1. Zn3HgSSeTe2 [Cm]: AM05 ΔE_mix vs. I-42m Hg4SSeTe2 and I-42m Zn4SSeTe2 5.910 meV atom⁻¹